## LaSbS [P4/nmm]
rev-vdW-DF2 results
density: 6.19 g/cm³
energy above competing phases: -79 meV/atom
states at Fermi level: 0.10 per eV per atom

## TlSbSeS [P2<sub>1</sub>/m]
vdW-DF3-opt2 results
volume: 28 Å³ per atom

## SnLu<sub>2</sub>O<sub>4</sub> [Pmmn]
r²SCAN+rVV10 results
volume: 15 Å³ per atom

## CaYTi2O6 [Pc]
PBEsol+DMFT at 600 K results
share of one kind of magnetic ion in the states at the poorer edge of the gap by DMFT: 56 %

## Cu2GaGe [Cmcm]
DFT (r2SCAN) results
formation energy: 0.0 eV per atom

## Ti2AuZnSb3 [P21/m]
r²SCAN+rVV10 results
largest atomic moment: 0.49 μB
magnetisation: 0.00 T
size of the spin polarisation at Fermi level: 0.00 %

## Mn<sub>2</sub>GeWO<sub>6</sub> [P-1]
hybrid DFT (HSE06) results
largest atomic moment: 4.13 μB
magnetisation: 0.00 T
lead of parallel spins over the best other order: -42 meV per magnetic atom

## RhCo<sub>2</sub> [Pnma], (201) face
DFT (PBEsol) results
surface energy: 2.7 J/m²